First-principles data

Within PBEsol, tetragonal Lu4SnSiS2 (space group I-4m2, no. 119) is found to have a formation energy per atom of -1.29 eV atom⁻¹.
Within PET-OMat-S (machine-learned potential), orthorhombic ordered Zr0.75Ti0.25Se2 (space group Cmmm, no. 65) (-1.5% uniaxial strain parallel to [010]) is found to have a V/N of 25.8 Å³ per atom.
TiV2Ga3 (space group Cmmm) was studied in MS-PBEl, where its V/N equals 14.4 Å³ per atom.
Within MEAM (force field), tetragonal Mn3Co4 (space group I4mm, no. 107) (remark: without LO-TO splitting) is found to have a highest Γ-point phonon frequency of 244 cm-1.
L12 Ni3Fe was studied in BLYP, where its magnetic moment equals 1.17 μB per atom. In the lab, it shows a saturation moment per atom of 1.22 μB (single crystal, 300 K, atomically ordered, volume magnetization).
trigonal Au4In3Sn3 (space group P3m1, no. 156) was studied in PET-OMat-S (machine-learned potential), where its elastic constant C44 equals 19.03 GPa, its isotropic Poisson ratio (VRH) equals 0.366, its longitudinal sound velocity v_l (polycrystalline) equals 2.904 km/s, its shear sound speed (polycrystalline) equals 1.335 km/s and its θ_D^el equals 153.7 K.
Mg4GaPb (space group Imma) was studied in r²SCAN, where its formation energy per atom equals -0.14 eV atom⁻¹.
rhombohedral MnCuS2 (space group R-3m, no. 166) was studied in HSE06, where its max. atomic spin moment m_s equals 2.099 Bohr magnetons.
Within PET-OMat-S (machine-learned potential), H4NiNBr3 (space group P63) is found to have a formation energy per atom of -0.59 eV atom⁻¹.
monoclinic Li2Sc2SiS6 (space group Cc, no. 9) was studied in PBEsol, where its V/N equals 21.0 Å³ per atom.
Within WC, CsCl-type CoSi (space group Pm-3m) (spins alternating (110) planes) is found to have a density of states within about 0.4 eV of the Fermi energy of 0.827 states/eV per atom and a max. atomic spin moment m_s of 0.000 Bohr magnetons.
monoclinic SrGe3Te4 (space group Pm, no. 6) was studied in MACE-MPA-0 (machine-learned potential), where its formation energy per atom equals -0.47 eV atom⁻¹.